Simulation summary

| Compound | Space group | Functional | Shear modulus μ [GPa] | Tensile modulus [GPa] | Poisson coefficient | Volumetric mass density [g/cm³] | Bulk modulus under hydrostatic loading [GPa] | Universal anisotropic index |
|---|---|---|---|---|---|---|---|---|
| TlErP2Se6 | P21 | r2SCAN+rVV10 | 16.0 | 40.6 | 0.27 | 5.88 | 28.9 | 0.60 |
| Ag3GeF7 | Cm | r2SCAN | 8.1 | 22.8 | 0.42 | 5.73 | 40.9 | 5.6 |
| SbO2F | Pnna | r2SCAN | 28.7 | 74.5 | 0.30 | 5.10 | 50.9 | 3.2 |
| Sr3Au4P2 | C2/m | r2SCAN | 34.0 | 87.2 | 0.28 | 8.58 | 63.7 | 0.36 |
| Mg2Pd3Al | Cmmm | r2SCAN | 37.7 | 102 | 0.36 | 7.19 | 118 | 3.6 |
| Y8CN3S3 | R-3m | r2SCAN | 75.0 | 184 | 0.23 | 5.07 | 112 | 0.09 |
| C2H6N4S | P-1 | r2SCAN+rVV10 | 4.1 | 11.1 | 0.37 | 1.46 | 11.9 | 3.0 |
| YVF7 | P21/c | r2SCAN+U | 35.7 | 87.7 | 0.23 | 3.70 | 52.1 | 2.0 |
| V2Ir3Pt | Cmmm | r2SCAN | 168 | 426 | 0.27 | 17.3 | 305 | 0.34 |
| GdCrO4 | I4122 | r2SCAN+U | 46.0 | 124 | 0.34 | 5.56 | 130 | 2.9 |
| Sr2Ca2Ni3C5 | C2/m | r2SCAN | 31.0 | 82.4 | 0.33 | 4.08 | 79.0 | 3.1 |
| SrNi2Ga2 | P4/nmm | r2SCAN | 26.8 | 72.8 | 0.36 | 6.50 | 85.6 | 1.2 |
| La3RhIn5 | P-62m | r2SCAN | 36.8 | 92.6 | 0.26 | 7.53 | 63.6 | 0.33 |
| Ca6IrZn | Amm2 | r2SCAN | 13.8 | 35.3 | 0.28 | 3.26 | 25.8 | 0.74 |
| ordered SrMg2.5Zn2.5 | Pmmm | r2SCAN | 31.2 | 75.0 | 0.20 | 3.89 | 41.7 | 0.17 |
| La2Pd4ZnSi3 | P-4m2 | r2SCAN | 35.6 | 97.4 | 0.37 | 7.64 | 123 | 1.5 |